| crystal | space group | system | theory | cell spin magnetic moment [μ_B] | maximum atom-resolved spin moment [μ_B] |
|---|---|---|---|---|---|
| Y<sub>2</sub>S<sub>2</sub>Se | No. 71 | P at the S position, 1/14 substitution | r2SCAN+D3(BJ)-ATM | 1 | 0.530 |